Calculated properties

tetragonal Pt3Ni3Pb2 intermetallic (space group P-4m2) was studied in DFT (r2SCAN) (remark: doubtful), where its mean density of states in a window of roughly ±0.2 eV centred on EF equals 0.368 states/eV per atom. Within DFT (r2SCAN), a 2D sheet of Pt2OTe is found to have a mean density of states in a window of roughly ±0.2 eV centred on EF of 0.763 states/eV per atom. rock-salt LaAs was studied in DFT (r2SCAN) (remark: doubtful), where its mean density of states in a window of roughly ±0.2 eV centred on EF equals 0.048 states/eV per atom. Within WC, hexagonal Sb2GaP3 (space group P-6m2) is found to have a mean density of states in a window of roughly ±0.2 eV centred on EF of 0.346 states/eV per atom. trigonal ordered VSe0.5Te1.5 (space group P3m1) was studied in DFT-LDA, where its mean density of states in a window of roughly ±0.2 eV centred on EF equals 0.908 states/eV per atom, its spin polarization near the Fermi level equals -12.49 % and its maximum spin magnetic moment on a single atom equals 0.490 Bohr magnetons. rutile TaO2 (+1% biaxial strain in (001), no Poisson relaxation) was studied in DFT (r2SCAN), where its mean density of states in a window of roughly ±0.2 eV centred on EF equals 0.351 states/eV per atom, its energy difference ΔE with respect to the unstrained lattice equals 4.522 meV/atom and its avg. in-plane stress (+ = tension) equals 6.530 GPa. cubic lead strontium iridium oxide Pb2SrIrO6 (space group Fm-3m) was studied in DFT (PBE), where its mean density of states in a window of roughly ±0.2 eV centred on EF equals 0.603 states/eV per atom. monoclinic Ag4CuNiSn2 intermetallic (space group Pm) was studied in DFT-LDA, where its mean density of states in a window of roughly ±0.2 eV centred on EF equals 0.394 states/eV per atom. tetragonal NbCo2Al intermetallic (space group P4/mmm) was studied in WC, where its mean density of states in a window of roughly ±0.2 eV centred on EF equals 0.735 states/eV per atom and its average band velocity magnitude at EF equals 3.840 10⁵ m/s. orthorhombic K2OsCl4Br2 (space group Imm2) was studied in DFT (PBEsol), where its mean density of states in a window of roughly ±0.2 eV centred on EF equals 0.539 states/eV per atom, its spin polarization near the Fermi level equals -98.25 % and its maximum spin magnetic moment on a single atom equals 1.409 Bohr magnetons. Within DFT (r2SCAN), rhombohedral SrPtZnGa intermetallic (space group R3m) is found to have a mean density of states in a window of roughly ±0.2 eV centred on EF of 0.412 states/eV per atom and an average band velocity magnitude at EF of 6.532 10⁵ m/s. monoclinic platinum palladium nickel silicide Pt2PdNiSi4 (space group Pm) (+1.5% biaxial strain in (001), no Poisson relaxation) was studied in DFT (PBEsol), where its mean density of states in a window of roughly ±0.2 eV centred on EF equals 0.262 states/eV per atom, its energy difference ΔE with respect to the unstrained lattice equals 7.752 meV/atom and its avg. in-plane stress (+ = tension) equals 5.764 GPa. Within DFT (PBE), Fe2Pt3Ni (space group P2/m) (+3% shear strain between [001] and [010]) is found to have a mean density of states in a window of roughly ±0.2 eV centred on EF of 0.959 states/eV per atom, a spin polarization near the Fermi level of -55.06 %, a maximum spin magnetic moment on a single atom of 2.998 Bohr magnetons, an energy difference ΔE with respect to the unstrained lattice of 2.769 meV/atom and a stress in shear of 2.127 GPa. Within DFT-LDA, cubic barium tantalum oxide BaTaO3 (space group Pm-3m) is found to have a mean density of states in a window of roughly ±0.2 eV centred on EF of 0.221 states/eV per atom. Within DFT (PBEsol), orthorhombic ordered TiSi0.5Ge0.5 (space group Pmmm) (-1% (001) biaxial strain) is found to have a mean density of states in a window of roughly ±0.2 eV centred on EF of 0.598 states/eV per atom, an energy difference ΔE with respect to the unstrained lattice of 2.262 meV/atom and an avg. in-plane stress (+ = tension) of -2.380 GPa. WTiSe2Te2 (space group P-6m2) (+0.5% biaxial strain in the (0001) plane) was studied in PBE+rVV10L (remark: doubtful: the average over energy may be far from the value at the Fermi level itself, and can even change the other way), where its mean density of states in a window of roughly ±0.2 eV centred on EF equals 0.510 states/eV per atom. Ti3MoCN (space group Imm2) (+3% uniaxial strain along [010]) was studied in DFT (r2SCAN), where its mean density of states in a window of roughly ±0.2 eV centred on EF equals 0.426 states/eV per atom, its energy difference ΔE with respect to the unstrained lattice equals 11.11 meV/atom and its uniaxial normal stress (compression negative) equals 8.862 GPa. Within DFT (PBE), rutile RuO2 (uniaxial strain ε = +1% along [001]) is found to have a mean density of states in a window of roughly ±0.2 eV centred on EF of 0.538 states/eV per atom. Within DFT (PBEsol), tetragonal LuIn2Ga intermetallic (space group P4/mmm) (uniaxial strain ε = +1.6% along [100]) is found to have a mean density of states in a window of roughly ±0.2 eV centred on EF of 0.394 states/eV per atom, an average band velocity magnitude at EF of 7.526 10⁵ m/s and a uniaxial normal stress (compression negative) of 1.365 GPa. tetragonal barium chromium antimonide BaCrSb2 (space group I4/mmm) was studied in DFT (PBE) (remark: not the ground state), where its mean density of states in a window of roughly ±0.2 eV centred on EF equals 0.494 states/eV per atom, its spin polarization near the Fermi level equals 78.88 % and its maximum spin magnetic moment on a single atom equals 3.593 Bohr magnetons. trigonal VSSe (space group P3m1) was studied in PBE+D3(BJ), where its mean density of states in a window of roughly ±0.2 eV centred on EF equals 0.636 states/eV per atom, its spin polarization near the Fermi level equals -0.75 % and its maximum spin magnetic moment on a single atom equals 0.470 Bohr magnetons. Within rSCAN, a 2D sheet of tungsten tin selenide WSnSe4 is found to have a mean density of states in a window of roughly ±0.2 eV centred on EF of 0.370 states/eV per atom. Within DFT (PBEsol), PbSi3C4 (space group R3m) (on the lattice of GeSi3C4) is found to have a mean density of states in a window of roughly ±0.2 eV centred on EF of 0.291 states/eV per atom. monoclinic BiSbTe3 (space group Cm) was studied in PBE+D3(BJ) (remark: doubtful), where its mean density of states in a window of roughly ±0.2 eV centred on EF equals 0.048 states/eV per atom.